DFT results

| crystal | case | functional | remark | Ps along c (ΔP/2) [μC/cm²] |
|---|---|---|---|---|
| w-ZnO with 12.5% Y and 6.25% compensating vacancies on the cation sublattice | zero pressure, single Zn₃₉Y₆O₄₈ SQS realization, uniform (no nucleation or domain walls) switching through the layered hexagonal structure | PBEsol | includes an atom's hop to another site | 88.0 |
| wurtzite AlN with Y on 33.3% of the cation sites | (0001) film at 0% biaxial strain, one quasi-random Al32Y16N48 cell, uniform polarization reversal through the layered hexagonal structure | LDA | - | 105.7 |